Calculations on the rhombohedral TlLaSSe (11-20) surface [R3m] (6.4 Å film) with r²SCAN yield an electron affinity χ of 2.76 eV.

With HSE06, we obtain for the monoclinic In3SbS6 (010) surface [P21/m] (3.8 Å film) an electron affinity χ of 3.91 eV.

With HSE12s, we obtain for a two-dimensional structure of monoclinic PVS4 [C2/m] (2 layers) (remark: doubtful) an electron affinity χ of 5.35 eV.

With HSE06, we obtain for the orthorhombic inverse perovskite Sr3SiO (001) surface (10.6 Å film) an electron affinity χ of 1.53 eV.